Simulation summary

crystal; system; functional; average niobium–chlorine bond length [Å]; average niobium–carbon bond length [Å]; shortest intermolecular Cl···H distance [Å]; shortest intermolecular C···H distance [Å]; min. intermol. H-H dist. [Å]
solid Nb(C5H4tBu)2Cl2; crystal type: molecular, space group: P212121, formula units per primitive cell: 4; rev-vdW-DF2; 2.481; 2.423; 2.50; 2.67; 2.10